Simulation summary

Q: What does DFT-r2SCAN give for La$_3$Co$_2$ (R$\bar{3}$) (on the lattice of La3Ir2)?
A: The average nearest-neighbor distance ⟨d$_{NN}$⟩ is 2.536 Å and the average Co-site bond length (9 nearest neighbors) is 3.054 Å.

Q: What does DFT-PBEsol give for Ge2Si3C3Sn2 (R3m) (+2% biaxial strain in the (0001) plane, other dimensions held)?
A: The average nearest-neighbor distance ⟨d$_{NN}$⟩ is 2.112 Å, the minimum first-shell coordination distance d$_{min}$ of Sn is 2.193 Å and the longest Sn–neighbour distance in the first coordination sphere is 2.233 Å.

Task: estimate the DFT-PBEsol result for La2CdMoO6 (R-3) (-3% biaxial strain in the (0001) plane, other dimensions held).
Answer: average nearest-neighbor distance ⟨d$_{NN}$⟩ 2.065 Å, minimum first-shell coordination distance d$_{min}$ of La 2.296 Å and longest La–neighbour distance in the first coordination sphere 2.296 Å

Task: estimate the DFT-PBE result for Cu2V2O7 (C2/m) (+1.12% shear strain between [100] and [010]).
Answer: average nearest-neighbor distance ⟨d$_{NN}$⟩ 1.749 Å, minimum first-shell coordination distance d$_{min}$ of V 1.685 Å and longest V–neighbour distance in the first coordination sphere 1.786 Å

Q: What does DFT-PBE give for HfZr$_3$O$_8$ (I$\bar{4}$2m) (+2.25% biaxial strain in the (001) plane, other dimensions held)?
A: The average nearest-neighbor distance ⟨d$_{NN}$⟩ is 2.094 Å.

Q: What does DFT-PBEsol give for CdHgSe$_2$ (P$\bar{4}$m2) (on the lattice of CdHgS2)?
A: The average nearest-neighbor distance ⟨d$_{NN}$⟩ is 2.531 Å and the average Se-site bond length (4 nearest neighbors) is 2.537 Å.

Task: estimate the DFT-PBEsol result for YScTa$_2$O$_8$ (P2) (+1.6% uniaxial strain along [010], other dimensions held).
Answer: average nearest-neighbor distance ⟨d$_{NN}$⟩ 1.970 Å, minimum first-shell coordination distance d$_{min}$ of Y 2.196 Å and longest Y–neighbour distance in the first coordination sphere 2.340 Å

Task: estimate the DFT-PBEsol result for Ni2InSb (Pmn21) (+1.8% shear strain between [001] and [010]).
Answer: average nearest-neighbor distance ⟨d$_{NN}$⟩ 2.558 Å, minimum first-shell coordination distance d$_{min}$ of In 2.633 Å and longest In–neighbour distance in the first coordination sphere 2.836 Å

Task: estimate the DFT-PBEsol result for a two-dimensional structure of SnPt$_4$Se$_{10}$ (+3% biaxial strain in its plane).
Answer: average nearest-neighbor distance ⟨d$_{NN}$⟩ 2.530 Å, vertical height h between the lowest and highest atoms 2.900 Å, minimum first-shell coordination distance d$_{min}$ of Se 2.507 Å and longest Se–neighbour distance in the first coordination sphere 2.747 Å

Q: What does rev-vdW-DF2 give for WMoSTe$_3$ (P3m1) (+2% uniaxial strain along [11-20], other dimensions held)?
A: The average nearest-neighbor distance ⟨d$_{NN}$⟩ is 2.632 Å, the minimum first-shell coordination distance d$_{min}$ of S is 2.461 Å and the longest S–neighbour distance in the first coordination sphere is 2.475 Å.

Task: estimate the DFT (LDA) result for Ge$_9$Si (R3m) (+0.75% shear strain between [1-100] and [0001]).
Answer: average nearest-neighbor distance ⟨d$_{NN}$⟩ 2.419 Å, minimum first-shell coordination distance d$_{min}$ of Ge 2.386 Å and longest Ge–neighbour distance in the first coordination sphere 2.442 Å

Task: estimate the rev-vdW-DF2 result for FeTe (P4/nmm) (on the lattice of FeSe).
Answer: average nearest-neighbor distance ⟨d$_{NN}$⟩ 2.508 Å and average Te-site bond length (4 nearest neighbors) 2.508 Å

Task: estimate the DFT-PBEsol result for AuIn$_5$S$_8$ (F$\bar{4}$3m) (on the lattice of AgIn5S8).
Answer: average nearest-neighbor distance ⟨d$_{NN}$⟩ 2.510 Å and average Au-site bond length (4 nearest neighbors) 2.449 Å

Q: What does DFT-PBE give for a two-dimensional structure of Ba$_5$SnO$_6$ (on the lattice of Pb5SnO6)?
A: The average nearest-neighbor distance ⟨d$_{NN}$⟩ is 2.317 Å, the vertical height h between the lowest and highest atoms is 3.030 Å and the average Ba-site bond length (4 nearest neighbors) is 2.448 Å.

Q: What does rev-vdW-DF2 give for GeBi4Te7 (P-3m1) (+1% biaxial strain in the (0001) plane, other dimensions held)?
A: The average nearest-neighbor distance ⟨d$_{NN}$⟩ is 3.095 Å, the minimum first-shell coordination distance d$_{min}$ of Ge is 3.041 Å and the longest Ge–neighbour distance in the first coordination sphere is 3.041 Å.

Q: What does DFT-PBE give for a sheet of WMo2ReSe8?
A: The average nearest-neighbor distance ⟨d$_{NN}$⟩ is 2.526 Å, the vertical height h between the lowest and highest atoms is 3.408 Å, the lattice parameter along the a axis is 3.302 Å, the lattice parameter b is 11.61 Å and the average Se-site bond length (3 nearest neighbors) is 2.542 Å.